DFT results

| Compound | Space group | Theory | Result |
|---|---|---|---|
| tetragonal Al1 Cu2 Ni5 | No. 139 | r²SCAN | mean Bader charge on nickel atoms -0.42 e; mean Bader charge on copper atoms 0.02 e; mean Bader charge on aluminum atoms 2.06 e |
| CsNa2BiBr6 | R3 | r2SCAN+rVV10 | mean Bader charge on cesium atoms 0.86 e; mean Bader charge on sodium atoms 0.87 e; mean Bader charge on bismuth atoms 1.53 e; mean Bader charge on bromine atoms -0.69 e |
| triclinic Br4 Pd4 Te3 | No. 2 | r2SCAN+rVV10 | mean Bader charge on palladium atoms 0.09 e; mean Bader charge on tellurium atoms 0.43 e; mean Bader charge on bromine atoms -0.41 e |
| monoclinic S4 Ti1 Tl4 | No. 14 | r2SCAN+rVV10 | mean Bader charge on thallium atoms 0.58 e; mean Bader charge on titanium atoms 1.77 e; mean Bader charge on sulfur atoms -1.02 e |
| Ni4CuSi | C2/m | r²SCAN | mean Bader charge on nickel atoms -0.16 e; mean Bader charge on copper atoms 0.06 e; mean Bader charge on silicon atoms 0.57 e |
| tetragonal Bi2 In1 Pd7 | No. 139 | r²SCAN | mean Bader charge on palladium atoms -0.28 e; mean Bader charge on indium atoms 0.85 e; mean Bader charge on bismuth atoms 0.54 e |
| orthorhombic Cu1 Mg1 Y2 | No. 63 | r²SCAN | mean Bader charge on yttrium atoms 1.11 e; mean Bader charge on magnesium atoms 0.10 e; mean Bader charge on copper atoms -2.32 e |
| Co3Pt | I4/mmm | r²SCAN | mean Bader charge on cobalt atoms 0.32 e; mean Bader charge on platinum atoms -0.95 e |